We ran rev-vdW-DF2//r2SCAN+rVV10 on the reaction HfCl4 → HfCl4* (between the inhibitors) at a full inhibitor layer of trimethoxy(propyl)silane (bound by Si(nPr)(OMe)3 → SiC5H13O2* + CH2O* + ½ H2; 2.0 per nm²), less one molecule per cell, on clean Mo(110) surface (1.54 nm² of surface per supercell) (remark: not checked against measurements) and found that its ΔE, separated reactants → adsorbed products is -2.74 eV. When the reaction O-[C3H9Si]* + HfCpCl3 → O-Hf(C5H5)Cl2* + [C3H9Si]Cl (HfCpCl3 = trichloro(cyclopentadienyl)hafnium) at a full inhibitor layer of (dimethylamino)trimethylsilane (bound by SiMe3(NMe2) + H* → SiC3H9* + C2H7N; 2.5 per nm²) on amorphous HfO$_{2}$ surface bearing 6.7 OH groups per nm² (1.19 nm² of surface per supercell) is calculated with ωB97M-V//r2SCAN+rVV10 (remark: not checked against measurements; one patch of a glass that a learned potential made), the energy of the separated products relative to the separated reactants is 0.36 eV. We ran optB88-vdW//r2SCAN+rVV10 on the reaction SiH3Cl → SiH3* + Cl* on bare Si(100) slab with buckled Si–Si dimers in p(2×2) periodicity (1.18 nm² of surface per supercell) (remark: not checked against measurements) and found that its ΔE, separated reactants → adsorbed products is -2.24 eV. We ran r2SCAN+rVV10//rev-vdW-DF2 on HCOOH(ads) → COOH(ads) + H(ads) on the Ir(211) surface (remark: not checked against measurements) and found that its energy change of the surface reaction, each species adsorbed on its own is -1.17 eV. When the reaction As-Se + H2O → As-OH + H-Se of one molecule with one As-Se bond in As$_{2}$Se$_{3}$ glass (avg. over 3 typical bond sites) is calculated with r2SCAN+rVV10 (remark: this method missed its lab check on reaction energies; a learned potential made the glass; at some sites the attacked bond doesn't fully break), the reaction energy relative to the gas-phase molecule and the pristine glass (negative = exothermic) is 0.71 eV. We ran rev-vdW-DF2//r2SCAN+rVV10 on the reaction O-H* + MoO2Br2 → O-MoOBr2(OH)* on β-Si3N4(0001) with 6.0 OH and 6.0 NH per nm² (1.50 nm² cell) (remark: not checked against measurements; the slab has a lower form) and found that its ΔE, separated reactants → adsorbed products is -0.36 eV. We ran rev-vdW-DF2 on CHCHCCH(ads) → CHCCHC(ads) + H(ads) on the Ru(10$\bar{1}$5) surface (remark: not checked against measurements) and found that its energy change of the surface reaction, each species adsorbed on its own is -0.19 eV. We ran r2SCAN+rVV10//rev-vdW-DF2 on the decomposition of chemisorbed or physisorbed CH$_{3}$CH$_{2}$C to surface-bound CH$_{3}$CHC and H on N/Ti-terminated TiN(100) (remark: not checked against measurements) and found that its energy change of the surface reaction, each species adsorbed on its own is 0.51 eV. We ran ωB97M-V//r2SCAN+rVV10 on the ligand transfer F* + GaCl3 → Cl* + GaFCl2, which hands Cl to a top Zn atom (originally bonded to 4 F and 1 O) on surface-fluorinated wurtzite ZnO(10$\bar{1}$0), θ(F) = 11.9 nm⁻² (periodic surface cell, 1.34 nm² in area) (remark: not checked against measurements; a surface atom is also pulled from its site; the surface is metastable, as it has a lower form) and found that its energy of the adsorbed product state with respect to the separated reactants is -1.38 eV. We ran r2SCAN+rVV10//rev-vdW-DF2 on the reaction SiCl3OC(CH3)(CHC(CH3)(O))* → acac* + SiCl3* on Si-terminated CoSi2(111) (acac: acetylacetonate) (remark: not checked against measurements; a lower, chelated state may have been missed) and found that its energy change of the surface reaction, each species adsorbed on its own is -0.32 eV. When the reaction O-H* + HfCp(NMe2)3 → O-Hf(C5H5)(NMe2)2* + HNMe2 (HfCp(NMe2)3 = (cyclopentadienyl)tris(dimethylamido)hafnium) at a full inhibitor layer of butyl(dimethylamino)dimethylsilane (bound by SiMe2(nBu)(NMe2) + H* → SiC6H15* + C2H7N; 2.1 per nm²) on amorphous SiO$_{2}$ surface bearing 4.1 OH groups per nm² (1.45 nm² of surface per supercell) is calculated with rev-vdW-DF2//r2SCAN+rVV10 (remark: not checked against measurements; one patch of a glass that a learned potential made; the separated products may be too high; the slab has a lower form), the energy of the separated products relative to the separated reactants is -0.49 eV. When splitting of chemisorbed SiClI$_{2}$ into adsorbed SiI$_{2}$ and a chlorine adatom on Si-terminated Mo$_{3}$Si(110) is calculated with optB88-vdW//rev-vdW-DF2 (remark: not checked against measurements), the energy change of the surface reaction, each species adsorbed on its own is 0.23 eV. When the decomposition of chemisorbed or physisorbed CH$_{3}$CCHC(CH$_{3}$)O to surface-bound CH$_{3}$CCHCCH$_{3}$ and O on Al/Ni-terminated NiAl(110) is calculated with RPBE//rev-vdW-DF2 (remark: not checked against measurements), the energy change of the surface reaction, each species adsorbed on its own is -0.24 eV. When CH$_{2}$CC(ads) → CHCC(ads) + H(ads) on Si-terminated IrSi(011) (axes b < a < c) is calculated with optB88-vdW//rev-vdW-DF2 (remark: not checked against measurements), the energy change of the surface reaction, each species adsorbed on its own is 0.56 eV. We ran r2SCAN on r2SCAN+rVV10 geometries on the reaction Si-O + NH3 → Si-NH2 + H-O of one molecule with one Si-O bond in MgSiO$_{3}$ glass (for cleavage of an individual 1.65 Å Si–O bond chosen for a low-lying transition state, target Si bearing 4 O, departing O shared by 1 Si and 2 Mg at 93° and 113° to that bond) (remark: the same calculation in r2SCAN+rVV10 missed its lab check on reaction energies; a learned potential made the glass; other bonds change too; the search is unsure in glasses with a metal) and found that its reaction energy relative to the gas-phase molecule and the pristine glass (negative = exothermic) is 0.66 eV. We ran RPBE//rev-vdW-DF2 on the NH$_{3}$ + O → NH$_{2}$ + OH reaction with all species adsorbed on Al/Ir-terminated IrAl(110) (remark: not checked against measurements) and found that its energy change of the surface reaction, each species adsorbed on its own is 0.31 eV. When the reaction Si-O + H2 → Si-H + H-O of one molecule with one Si-O bond in organosilicate glass (SiCOH) with one methyl group to three Si (modelled as Si30C10O55H30) (mean over 3 typical bonds) is calculated with rev-vdW-DF2 on r2SCAN+rVV10 geometries (remark: the same calculation in r2SCAN+rVV10 missed its lab check on reaction energies; the glass is a bond-switching model), the reaction energy relative to the gas-phase molecule and the pristine glass (negative = exothermic) is 1.31 eV. We ran rev-vdW-DF2 on the reaction AlHBr* → AlH* + Br* on W(110) (remark: this method puts whole depositions too far uphill) and found that its energy change of the surface reaction, each species adsorbed on its own is -0.17 eV. We ran RPBE//rev-vdW-DF2 on the reaction SiCl3N(CH3)2* → N(CH3)2* + SiCl3* on Si-terminated Mo5Si3(110) (remark: not checked against measurements) and found that its energy change of the surface reaction, each species adsorbed on its own is -0.56 eV. When the surface reaction CH$_{3}$C(CH$_{2}$)(CH$_{3}$)N_ads → CH$_{3}$C(CH$_{2}$)CH$_{3}$_ads + N_ads on tetragonal MoSi$_{2}$(110) terminated by both Mo and Si atoms is calculated with r2SCAN+rVV10//rev-vdW-DF2 (remark: not checked against measurements), the energy change of the surface reaction, each species adsorbed on its own is -0.53 eV. When *CH$_{2}$OH → *CH$_{2}$ + *OH on the Si-terminated (111) facet of NiSi$_{2}$ is calculated with optB88-vdW//rev-vdW-DF2 (remark: not checked against measurements), the energy change of the surface reaction, each species adsorbed on its own is -0.91 eV. When CH$_{2}$NC(CH$_{3}$)NCH* -> CH$_{2}$NC(CH$_{3}$)NC* + H* on δ-Ni$_{2}$Si(100) with Ni termination, in the b < a < c setting is calculated with optB88-vdW//rev-vdW-DF2 (remark: not checked against measurements), the energy change of the surface reaction, each species adsorbed on its own is 0.25 eV. When the decomposition of adsorbed CH$_{2}$C to adsorbed CH$_{2}$ and adsorbed atomic carbon over the Si-terminated (011) surface of MnP-structured RhSi (lattice constants b < a < c) is calculated with RPBE//rev-vdW-DF2 (remark: not checked against measurements), the energy change of the surface reaction, each species adsorbed on its own is 1.07 eV. When the reaction B-N + HF → B-F + H-N of one molecule with one B-N bond in sp²-bonded amorphous BN (breaking one 1.51 Å bond picked to give a low-energy product, where the target B has 3 bonds to N and the outgoing N has 3 to B, the breaking one meeting the others at 105° and 135°) is calculated with PBE0-D3(BJ) on r2SCAN+rVV10 geometries (remark: the same calculation in r2SCAN+rVV10 missed its lab check on reaction energies; the glass is a bond-switching model; the molecule splits at another bond first), the reaction energy relative to the gas-phase molecule and the pristine glass (negative = exothermic) is -3.72 eV.